DFT results

a dielectric-dependent hybrid + spin-orbit coupling predicts that the β-Al0.25In0.25Ga1.5O3/β-Al1.25In0.5Ga0.25O3 interface, pseudomorphic on β-Ga2O3(001) (remark: this method failed a lab check: barrier for holes) has a valence band lineup (first layer measured from the second layer) of 0.120 eV.
a dielectric-dependent hybrid + spin-orbit coupling gives the β-Ga1.5In0.5O3/β-Al0.25In0.25Ga1.5O3 interface, pseudomorphic on β-Al0.25In0.25Ga1.5O3(010) (remark: this method failed a lab check: barrier for holes) a valence band lineup (first layer measured from the second layer) of 0.0247 eV.
HSE06 + spin-orbit coupling predicts that the GaP0.3125As0.6875/Hg0.5Zn0.375Mg0.125S interface, pseudomorphic on GaAs(110) has a valence band lineup (first layer measured from the second layer) of 1.01 eV, a calculated Eg(first layer) of 1.50 eV and a calculated Eg(second layer) of 1.70 eV.
a dielectric-dependent hybrid + spin-orbit coupling gives the LaY0.5Al0.5O3/SrZrO3 interface, pseudomorphic on KTa0.25Nb0.75O3(001) a valence band lineup (first layer measured from the second layer) of 0.412 eV, a calculated Eg(first layer) of 6.75 eV and a calculated Eg(second layer) of 5.90 eV.
a dielectric-dependent hybrid + spin-orbit coupling gives the β-Ga1.5Al0.5O3/β-Al0.5In0.25Ga1.25O3 interface, pseudomorphic on β-Ga2O3(010) (remark: this method failed a lab check: barrier for holes) a valence band lineup (first layer measured from the second layer) of -0.0342 eV.
a dielectric-dependent hybrid + spin-orbit coupling gives the SrSnO3/La0.5Bi0.5Ga0.25Sc0.75O3 interface, pseudomorphic on SrSnO3(001) a valence band lineup (first layer measured from the second layer) of -1.35 eV, a calculated Eg(first layer) of 4.28 eV and a calculated Eg(second layer) of 3.83 eV.
HSE06 + spin-orbit coupling gives the Al0.75In0.25N/In0.1875Al0.375Ga0.4375N interface, pseudomorphic on ZnO(0001) (remark: this method failed a lab check: barrier for holes) a valence band lineup (first layer measured from the second layer) of -0.166 eV.
HSE06 + spin-orbit coupling gives Ge/Al0.0625Ga0.9375As0.375P0.625 on GaAs(110) a valence band lineup (first layer measured from the second layer) of 0.826 eV, a calculated Eg(first layer) of 0.711 eV and a calculated Eg(second layer) of 1.73 eV.
HSE06 + spin-orbit coupling gives the Hg0.25Mg0.75S0.875Te0.125/Al0.875Ga0.125P0.375Sb0.625 interface, pseudomorphic on InP(110) a valence band lineup (first layer measured from the second layer) of -1.34 eV, a calculated Eg(first layer) of 2.18 eV and a calculated Eg(second layer) of 1.38 eV.
HSE06 + spin-orbit coupling predicts that the Ge/GaAs0.75P0.125Sb0.125 interface, pseudomorphic on GaAs(110) has a valence band lineup (first layer measured from the second layer) of 0.429 eV, a calculated Eg(first layer) of 0.711 eV and a calculated Eg(second layer) of 1.19 eV.
HSE06 + spin-orbit coupling predicts that the Ge/In0.0625Al0.9375As0.875P0.125 interface, pseudomorphic on GaAs(110) has a valence band lineup (first layer measured from the second layer) of 1.24 eV, a calculated Eg(first layer) of 0.711 eV and a calculated Eg(second layer) of 1.95 eV.
a dielectric-dependent hybrid + spin-orbit coupling predicts that the Sr0.5Ba0.5TiO3/SrTiO3 interface, pseudomorphic on SrTiO3(001) has a valence band lineup (first layer measured from the second layer) of 0.0376 eV, a calculated Eg(first layer) of 3.30 eV and a calculated Eg(second layer) of 3.45 eV.
Experiment gives the interface of Ge with ZnSe a valence band offset of 1.52 eV (in size). HSE06 + spin-orbit coupling predicts that the ZnSe/Ge interface, pseudomorphic on GaAs(110) has a valence band lineup (first layer measured from the second layer) of -1.55 eV, a calculated Eg(first layer) of 2.32 eV and a calculated Eg(second layer) of 0.711 eV.
HSE06 + spin-orbit coupling predicts that the Al0.875In0.125N/Ga0.8125Al0.1875N interface, pseudomorphic on AlN(0001) (remark: this method failed a lab check: barrier for holes) has a valence band lineup (first layer measured from the second layer) of -0.407 eV.
a dielectric-dependent hybrid + spin-orbit coupling gives the β-AlGaO3/β-Ga1.75Al0.25O3 interface, pseudomorphic on β-Ga2O3(−201) (remark: this method failed a lab check: barrier for holes) a valence band lineup (first layer measured from the second layer) of -0.147 eV.
HSE06 + spin-orbit coupling gives the GaSb/Cd0.9375Mg0.0625S0.4375Se0.5625 interface, pseudomorphic on GaSb(110) a valence band lineup (first layer measured from the second layer) of 1.65 eV, a calculated Eg(first layer) of 0.593 eV and a calculated Eg(second layer) of 1.60 eV.
HSE06 + spin-orbit coupling gives the ZnO/Mg0.125Cd0.0625Zn0.8125O interface, pseudomorphic on ZnO(0001) (remark: this method failed a lab check: barrier for holes) a valence band lineup (first layer measured from the second layer) of 0.0617 eV.
HSE06 + spin-orbit coupling gives Al0.1875Ga0.8125N/Al0.875Ga0.125N on Al0.1875Ga0.8125N(0001) (remark: this method failed a lab check: barrier for holes) a valence band lineup (first layer measured from the second layer) of 0.389 eV.
a dielectric-dependent hybrid + spin-orbit coupling predicts that the SrSnO3/SrTiO3 interface, pseudomorphic on AgTaO3(001) has a valence band lineup (first layer measured from the second layer) of -1.02 eV, a calculated Eg(first layer) of 4.67 eV and a calculated Eg(second layer) of 3.44 eV.
a dielectric-dependent hybrid + spin-orbit coupling predicts that the KTaO3/KSb0.25Ta0.75O3 interface, pseudomorphic on YInO3(001) has a valence band lineup (first layer measured from the second layer) of 0.128 eV, a calculated Eg(first layer) of 3.73 eV and a calculated Eg(second layer) of 4.05 eV.
HSE06 + spin-orbit coupling gives InAs0.375P0.625/Zn0.1875Cd0.8125Se on GaSb(110) a valence band lineup (first layer measured from the second layer) of 0.648 eV, a calculated Eg(first layer) of 0.579 eV and a calculated Eg(second layer) of 1.40 eV.
HSE06 + spin-orbit coupling predicts that the Ge/GaSb0.5P0.5 interface, pseudomorphic on GaAs(110) has a valence band lineup (first layer measured from the second layer) of 0.195 eV and a calculated Eg(first layer) of 0.711 eV.
HSE06 + spin-orbit coupling predicts that the Ga0.8125Al0.1875N/GaN interface, pseudomorphic on Ga0.8125Al0.1875N(10−10) (remark: this method failed a lab check: barrier for holes) has a valence band lineup (first layer measured from the second layer) of -0.143 eV.
a dielectric-dependent hybrid + spin-orbit coupling gives β-Al0.75Ga1.25O3/β-AlGaO3 on β-Al1.5Ga0.5O3(001) (remark: this method failed a lab check: barrier for holes) a valence band lineup (first layer measured from the second layer) of 0.0733 eV.